First-principles data

SnMgRb (C2/m) / r2SCAN shifted to the HSE06 gap / calculated absorption onset relative to the band gap 0.19 eV / direct-transition absorption onset at α = 10 × 10⁴ cm⁻¹ 1.07 eV / 589 nm absorption coefficient due to k-conserving transitions 30 per μm / ideal solar cell efficiency for a 0.5 μm thick absorber with direct absorption only 9.4 %